First-principles data

Ag₂Br₅HfI in I4mm, tetragonal by r2SCAN+rVV10 => formation energy -1.1 eV atom⁻¹
AuRuTi₄ in P4/mmm, tetragonal by SCAN (remark: doubtful: it includes the strain energy of another functional's geometry) => formation energy -0.6 eV atom⁻¹
Ag₂MnO₆W in R3, rhombohedral by LAK (remark: doubtful: it includes the strain energy of another functional's geometry) => formation energy -1.7 eV atom⁻¹
Ba₃La₃LuO₉ in R3, rhombohedral by PBEsol => formation energy -3.2 eV atom⁻¹